Computed values

Ga4AlAs3Sb2 [R3m], +2.4% (10-10) biaxial strain
functional: r²SCAN+D4
calculated band-gap energy: 0.0 eV

B3 magnesium selenide
functional: AM05
calculated band-gap energy: 2.6 eV
experiment: band gap = 4.05 eV (zinc blende, 300 K)